First-principles data

Crystal; Space group; Functional; Effective mass of holes in the c direction [m_0]; Effective mass of holes in the b direction [m_0]; Effective hole mass parallel to a [m_0]
AcAsCaH₂; Cmcm, orthorhombic; DFT (r2SCAN); 0.13; 0.76; 0.78